Simulation summary

When Sc(AsF6)F2 (R-3m) is calculated with r²SCAN+rVV10, the magnetization M is 0.00 μB/atom.
When Mn2O(AsO4) (C2/c) is calculated with r2SCAN meta-GGA, the magnetization M is 0.00 μB/atom.
When Sb4As2Te3 (P-3m1) (start: HSE06) is calculated with G0W0@HSE06 with spin-orbit coupling, the E_inv (G0W0, negative for inverted bands) is -0.88 eV.
We ran r²SCAN+rVV10 on Zn2MnWS6 (zinc manganese tungsten sulfide) (P3) and found that its magnetization M is 0.00 μB/atom.